Calculated properties

At the r2SCAN+rVV10 level, Hf0.5Zr0.5O2:Lu (6.25 cat%) in the monoclinic P21/c phase with compensating V_O on 1.56% of sites (polar-phase (001) in-plane lattice, ε_∥ = +2%, this phase in its lowest-energy epitaxial orientation, single quasirandom Hf15Zr15Lu2O63 supercell) (remark: not checked against measurements) shows an energy referenced to the polar Pca21 film of -64.8 meV per formula unit.
At the r2SCAN + harmonic transition-state theory level, an O vacancy near the Si(001)/SiO2 boundary (model no. 2) (1.4 Å into the Si from interface 1, total charge 0, reaction: Si-Si + HCl → Si-Cl + H-Si) (remark: one path at one site in one model; may include a change elsewhere in the stack; only H's modes are counted; no tunnelling; not checked against measurements) shows a forward-rate isotope ratio, H over D, at T = 125 °C of 2.9, a forward-rate isotope ratio, H over D, at T = 400 °C of 2.1, a H/D KIE for the reverse step at 125 °C of 2.6 and a H/D KIE for the reverse step at 400 °C of 1.8.
At the PBEsol on r2SCAN geometries level, one impact of a neutral 50 eV Ar atom on chlorinated monoclinic HfO2(-111), with 2.3 terminal Cl and 6.9 bridging Cl per nm² (incident along the normal, aimed at a point 0.1 Å from the middle of the widest gap between the top atoms, on a line that passes 0.14 Å from O 0.6 Å below the top and 1.89 Å from Hf 0.1 Å below the top, slab at 0 K) (remark: not checked against measurements; the slab is thin for this impact; one trajectory, not a mean) shows a net energy change after the Ar impact: relaxed slab with the Ar plus whatever left it at rest, minus pristine slab plus free Ar of 5.92 eV.
At the PBEsol level, the 8-formula-unit BaTiO3 perovskite supercell with 1 La substituted for Ba and 1 Sc for Ti (one special quasirandom structure relaxed to zero stress, space group R3m, pseudocubic a ≤ b ≤ c) (remark: the same calculation in r2SCAN+rVV10 missed its lab check; the cell is polar, so this may be a frozen ferroelectric's response) shows a frequency of the a-polarised soft phonon of 68 cm-1, a frequency of the soft mode polarized along b of 68 cm-1, a soft-mode frequency along the c axis of 68 cm-1, a fractional soft-mode contribution to ε_ion along a of 0.15, a fractional soft-mode contribution to ε_ion along b of 0.15 and a c-axis soft-mode contribution normalized to the c-axis ionic dielectric constant of 0.15.